DFT results

Crystal & Symmetry & System & Functional & Néel point from molecular-field theory with force-theorem exchange constants [K] \\
\hline
FeBrF₂ & P4/nmm, no. 129 & transition: Néel & PBE force theorem, mean field & 911 \\